## a-InGaZnO (In:Ga:Zn = 2:1:3) with one O atom replaced by N, mean across sites
HSE06 hybrid DFT results
remark: a learned potential made the glass; not checked against measurements, and a related check on crystals missed; the sites that gave a value needn't be typical
ΔE for filling V_O with ½N2 (q = 0 → -1, EF = E_CBM, negative if favorable): 0.84 eV
ΔE for filling V_O with ½N2 (q = +2 → -1, EF = E_CBM, negative if favorable): 1.09 eV

## one F atom replacing one O atom in amorphous Ga-Zn oxide (Ga:Zn atomic ratio 1:5), site: O, original coordination: 4 Zn (1.93, 1.95, 1.95, 2.02 Å)
DD-PBE0 results
remark: a learned potential made the glass; not checked against measurements; one site in one model
ΔE for filling V_O with ½F2 (q = 0 → +1, EF = E_CBM, negative if favorable): -3.40 eV
ΔE for filling V_O with ½F2 (q = +2 → +1, EF = E_CBM, negative if favorable): -6.37 eV

## a-InGaZnO (In:Ga:Zn = 1:2:1) with one O atom replaced by F, 3-fold O site, pre-defect bonds to Ga of 1.82/1.85/2.09 Å
HSE06 (relaxed in HSE06) results
remark: a learned potential made the glass; not checked against measurements; one site in one model
ΔE for filling V_O with ½F2 (q = 0 → +1, EF = E_CBM, negative if favorable): -3.78 eV
ΔE for filling V_O with ½F2 (q = +2 → +1, EF = E_CBM, negative if favorable): -5.00 eV

## chlorine incorporated in place of oxygen in a low-density amorphous InGaZnO4 network (mass density 5.53 g/cm³), O site, original bond lengths Ga–O 1.86 Å, Zn–O 1.94 Å, In–O 2.32 and 2.40 Å
HSE06 (relaxed in HSE06) results
remark: a learned potential made the glass; not checked against measurements; one site in one model; a lower form of another sort isn't counted
ΔE for filling V_O with ½Cl2 (q = 0 → +1, EF = E_CBM, negative if favorable): -1.41 eV
ΔE for filling V_O with ½Cl2 (q = +2 → +1, EF = E_CBM, negative if favorable): -1.67 eV

## one F atom replacing one O atom in amorphous In-Ga oxide (In:Ga atomic ratio 1:2), O site originally coordinated by Ga (1.83 Å) and two In (2.06 and 2.15 Å)
HSE06 (relaxed in HSE06) results
remark: a learned potential made the glass; not checked against measurements; one site in one model
ΔE for filling V_O with ½F2 (q = 0 → +1, EF = E_CBM, negative if favorable): -3.31 eV
ΔE for filling V_O with ½F2 (q = +2 → +1, EF = E_CBM, negative if favorable): -3.74 eV

## F on O's site in amorphous In-Ga-Zn oxide (In:Ga:Zn = 1:4:1), at an O site originally bonded to Ga at 1.82 Å, Zn at 1.96 Å, In at 2.08 Å
r2SCAN meta-GGA results
remark: a learned potential made the glass; not checked against measurements; one site in one model
ΔE for filling V_O with ½F2 (q = 0 → +1, EF = E_CBM, negative if favorable): -4.19 eV
ΔE for filling V_O with ½F2 (q = +2 → +1, EF = E_CBM, negative if favorable): -5.42 eV

## one N atom replacing one O atom in amorphous In-Ga oxide (In:Ga atomic ratio 3:1), mean across sites
HSE06 (relaxed in HSE06) results
remark: a learned potential made the glass; not checked against measurements, and a related check on crystals missed; the sites that gave a value needn't be typical
ΔE for filling V_O with ½N2 (q = 0 → -1, EF = E_CBM, negative if favorable): 0.45 eV

## one F atom replacing one O atom in amorphous In-Zn oxide (In:Zn atomic ratio 2:1), O site originally coordinated by Zn (1.90 Å) and two In (2.05 and 2.08 Å)
HISS results
remark: a learned potential made the glass; not checked against measurements; one site in one model
ΔE for filling V_O with ½F2 (q = 0 → +1, EF = E_CBM, negative if favorable): -4.18 eV
ΔE for filling V_O with ½F2 (q = +2 → +1, EF = E_CBM, negative if favorable): -4.34 eV

## one F atom replacing one O atom in amorphous In-Zn oxide (In:Zn atomic ratio 1:3), O site, first shell in the undefected cell: 2 Zn at 1.99, 2.02 Å + 2 In at 2.13, 2.30 Å
DD-PBE0 results
remark: a learned potential made the glass; not checked against measurements; one site in one model
ΔE for filling V_O with ½F2 (q = 0 → +1, EF = E_CBM, negative if favorable): -3.71 eV
ΔE for filling V_O with ½F2 (q = +2 → +1, EF = E_CBM, negative if favorable): -4.06 eV

## N on O's site in amorphous In-Ga-Zn oxide (In:Ga:Zn = 3:1:1), at an O site originally bonded to Ga at 1.86 Å, Zn at 2.06 Å, In at 2.34 Å, In at 2.48 Å
DD-PBE0 results
remark: a learned potential made the glass; not checked against measurements, and a related check on crystals missed; one site in one model
ΔE for filling V_O with ½N2 (q = 0 → -1, EF = E_CBM, negative if favorable): 0.25 eV
ΔE for filling V_O with ½N2 (q = +2 → -1, EF = E_CBM, negative if favorable): 1.45 eV

## one F atom replacing one O atom in amorphous In-Ga oxide (In:Ga atomic ratio 1:5), on a threefold-coordinated O site with Ga (1.87, 1.94 Å) and In (2.16 Å) neighbors in the pristine host
HSE06 (relaxed in HSE06) results
remark: a learned potential made the glass; not checked against measurements; one site in one model
ΔE for filling V_O with ½F2 (q = 0 → +1, EF = E_CBM, negative if favorable): -3.96 eV
ΔE for filling V_O with ½F2 (q = +2 → +1, EF = E_CBM, negative if favorable): -4.92 eV

## a-InGaZnO (In:Ga:Zn = 1:3:6) with one O atom replaced by F, O site with Ga–O = 1.84 Å and Zn–O = 1.99, 2.01, 2.07 Å before defect formation
r2SCAN meta-GGA results
remark: a learned potential made the glass; not checked against measurements; one site in one model
ΔE for filling V_O with ½F2 (q = 0 → +1, EF = E_CBM, negative if favorable): -4.89 eV
ΔE for filling V_O with ½F2 (q = +2 → +1, EF = E_CBM, negative if favorable): -4.60 eV